At the MS1 level, face-centered cubic argon (pressure: 2 GPa) (remark: doubtful) shows a hole effective mass (harmonic mean over directions) of 1.916 m_0.

At the PBEsol level, CsNa2TaSe3O [Cm, no. 8] shows a hole effective mass (harmonic mean over directions) of 1.053 m_0.

At the vdW-DF-cx level, KGaSnS4 [I-4] shows a hole effective mass (harmonic mean over directions) of 1.221 m_0.

At the r²SCAN level, Mg2CdZnTe4 [Cm, no. 8] (uniaxial [001] strain of -1.5%) shows a hole effective mass (harmonic mean over directions) of 0.445 m_0, a ΔE vs. the undeformed cell of 1.044 meV atom⁻¹ and a uniaxial stress σ (positive in tension) of -0.644 GPa.

At the r²SCAN-L level, β-beryllia (uniaxial [100] strain of -1%) shows a hole effective mass (harmonic mean over directions) of 1.280 m_0, a ΔE vs. the undeformed cell of 0.724 meV atom⁻¹ and a uniaxial stress σ (positive in tension) of -2.800 GPa.

At the r²SCAN level, CdZn3Se3Te [Imm2, no. 44] shows a hole effective mass (harmonic mean over directions) of 0.273 m_0.

According to PBEsol, half-Heusler ZrPdPb has a hole effective mass (harmonic mean over directions) of 0.506 m_0, a polycrystalline shear modulus in the Voigt-Reuss-Hill approximation of 52.86 GPa, a VRH Young's modulus of 138.5 GPa, an elastic stiffness constant C11 of 182.9 GPa and an elastic stiffness constant C12 of 91.24 GPa.

At the r²SCAN level, Pd3P2O8 [P-1] shows a hole effective mass (harmonic mean over directions) of 3.085 m_0, a polycrystalline shear modulus in the Voigt-Reuss-Hill approximation of 29.29 GPa, a VRH Young's modulus of 74.58 GPa, a Poisson's ratio (Voigt–Reuss–Hill average) of 0.273 and a longitudinal wave velocity of the polycrystalline aggregate of 4.440 km s⁻¹.

At the r²SCAN+D3(BJ) level, HfZr3Se12 [Cm, no. 8] (uniaxial [010] strain of -1.5%) shows a hole effective mass (harmonic mean over directions) of 0.500 m_0, a ΔE vs. the undeformed cell of 2.199 meV atom⁻¹ and a uniaxial stress σ (positive in tension) of -1.992 GPa.

At the r²SCAN level, ScInAlN3 [P3m1, no. 156] (uniaxial [0001] strain of +1.2%) shows a hole effective mass (harmonic mean over directions) of 0.559 m_0, a ΔE vs. the undeformed cell of 0.870 meV atom⁻¹ and a uniaxial stress σ (positive in tension) of 1.927 GPa.

At the HSE06+D3(BJ) level, C18H4Cl4As4S4 [P-1, no. 2] (uniaxial [001] strain of +3%) (remark: doubtful) shows a hole effective mass (harmonic mean over directions) of 2.334 m_0.

According to r²SCAN+D3(BJ), C6H14Se5 [C2, no. 5] (pressure: 3 GPa) (remark: doubtful) has a hole effective mass (harmonic mean over directions) of 1.003 m_0.